r²SCAN+rVV10//rev-vdW-DF2 run on Hacac adsorbed on Ru(0001), Hacac: acetylacetone (enol) (remark: the same calculation in rev-vdW-DF2 missed its lab check on binding energies) finished: adsorption free energy in the harmonic approximation at 200 °C and 10 Pa = -0.69 eV, adsorption free energy in the harmonic approximation at 300 °C and 10 Pa = -0.37 eV, adsorption free energy in the harmonic approximation at 400 °C and 10 Pa = -0.06 eV
optB88-vdW//rev-vdW-DF2 run on AlH2(acac)(ads) on Mo(110), acac: acetylacetonate (remark: the same calculation in rev-vdW-DF2 missed its lab check on binding energies; some starts fell apart, so it may be short-lived) finished: adsorption free energy in the harmonic approximation at 200 °C and 10 Pa = -1.93 eV, adsorption free energy in the harmonic approximation at 300 °C and 10 Pa = -1.61 eV, adsorption free energy in the harmonic approximation at 400 °C and 10 Pa = -1.30 eV
rev-vdW-DF2 run on SiHI3/C54-TiSi2(131) (Si/Ti-terminated, axis convention a < b < c) (remark: this method missed its lab check on binding energies; an adsorbate has partly split; some starts fell apart, so it may be short-lived) finished: adsorption free energy in the harmonic approximation at 200 °C and 10 Pa = -1.33 eV, adsorption free energy in the harmonic approximation at 300 °C and 10 Pa = -1.07 eV, adsorption free energy in the harmonic approximation at 400 °C and 10 Pa = -0.82 eV
optB88-vdW//rev-vdW-DF2 run on MoF3/t-MoSi2(112) (Si-terminated) (remark: the same calculation in rev-vdW-DF2 missed its lab check on binding energies) finished: adsorption free energy in the harmonic approximation at 200 °C and 10 Pa = -1.99 eV, adsorption free energy in the harmonic approximation at 300 °C and 10 Pa = -1.70 eV, adsorption free energy in the harmonic approximation at 400 °C and 10 Pa = -1.41 eV